First-principles data

- silicon (100) surface in the 2×1 reconstruction with one hydrogen atom bonded to each dimer atom, surface Si atom (bonded to 3 Si, and to N of the adsorbate; 1.2 Å below the adsorbate-free surface's top heavy atom) beside reacted NF3 (split into FN (on Si) and 2 × F (on Si)), coverage = 0.85/nm2: HSE06 ΔSCF on r2SCAN+rVV10 geometries (remark: other products may be lower) Si 2p3/2 binding energy (referenced to the vacuum level of the adsorbate-free surface, calibrated to one measured line) 104.65 eV, Si 2p3/2 CLS relative to the substrate component 0.74 eV